[r2SCAN+rVV10] non-polar orthorhombic (Pbcn) HfO2 with Y on 6.25% of the cation sites and compensating vacancies on 1.56% of the O sites, clamped to the polar phase's (111) plane at +3% biaxial strain, in its own lowest orientation, one quasi-random Hf30Y2O63 cell: effective coordination number of Y = 5.7, mean interatomic distance from Y to its bonded neighbors = 2.248 angstrom, effective coordination number of Hf = 5.8, mean interatomic distance from Hf to its bonded neighbors = 2.091 angstrom, effective coordination number of O = 2.9, mean interatomic distance from O to its bonded neighbors = 2.098 angstrom